First-principles data

Formula & Space group & Theory & Result & expt. \\
\hline
β-In$_{2}$S$_{3}$ & - & HSE06 & density 4.51 g/cm³ & density = 4.63 g/cm³ \\
orthorhombic Hg$_{2}$BeTe$_{3}$ & Cmc2$_{1}$ & r²SCAN+rVV10 & density 7.36 g/cm³; energy above competing phases 13 meV/atom; cohesive energy 2.40 eV/atom & - \\
tetragonal Ag$_{3}$Hg$_{2}$In$_{3}$Se$_{8}$ & P$\bar{4}$ & r²SCAN+rVV10 & density 6.32 g/cm³; energy above competing phases 8 meV/atom; cohesive energy 2.96 eV/atom & - \\
orthorhombic YNiAl$_{4}$ & Cmcm & r2SCAN & density 4.15 g/cm³; energy above competing phases -3 meV/atom; cohesive energy 4.44 eV/atom; states at Fermi level 0.32 per eV per atom & - \\
tetragonal CdAs$_{2}$ & I4$_{1}$22 & r²SCAN+rVV10 & density 5.84 g/cm³; energy above competing phases -26 meV/atom; cohesive energy 2.61 eV/atom & density = 5.86 g/cm³ (293 K) \\
monoclinic CoMn$_{2}$Ti$_{2}$S$_{8}$ & C2/m & r2SCAN & density 3.79 g/cm³; energy above competing phases 60 meV/atom; cohesive energy 4.48 eV/atom; states at Fermi level 0.25 per eV per atom & - \\
tetragonal ZrTi$_{2}$Ga$_{4}$ & I4/mmm & r2SCAN & density 6.68 g/cm³; energy above competing phases -6 meV/atom; cohesive energy 4.36 eV/atom; states at Fermi level 0.62 per eV per atom & - \\
Y5BiTe5 & C2/m & r²SCAN+rVV10 & density 6.16 g/cm³; energy above competing phases 8 meV/atom; cohesive energy 4.91 eV/atom; states at Fermi level 0.33 per eV per atom & - \\